Simulation summary

Cs2AgAuTe2 in No. 187, (11-20) face, 7.1 Å film by HSE06 -> ionization energy 4.61 eV
ZrSn2PtSe8 in No. 5, 2D sheet, 1 layer by LDA -> ionization energy 6.01 eV
In2PAs in No. 29, (110) face, 10.3 Å film by AM05 -> ionization energy 4.51 eV
SrGaAlSe4 in P4/nbm, (100) surface, 7.7 Å film by LDA -> ionization energy 6.31 eV
Ge2SeTe in No. 160, 2D sheet, 1 layer by HSEsol (remark: doubtful) -> ionization energy 4.27 eV
Mg2Cd2ZnS5 in No. 8, (010) face, 6.0 Å film by PBEsol+D3 -> ionization energy 5.85 eV
scheelite-type BaWO4 in No. 88, (001) face, 12.5 Å film by PBEsol -> ionization energy 6.94 eV
UO2F2 in R-3m, sheet, 4 layers by r2SCAN -> ionization energy 9.13 eV